Simulation summary

r2SCAN meta-GGA gives the (100) surface plane of thorium nickel silicide (ThNiSi3) (I4mm) (remark: on (100), nearest to Ni and Si) an energy of H2's fragments side by side in r2SCAN of -0.11 eV. r2SCAN meta-GGA gives the (001) surface of TiMo2Si6 (C222) (remark: on the MoSi2 side of (001), nearest to Mo and Si) an energy of H2's fragments side by side in r2SCAN of -0.43 eV.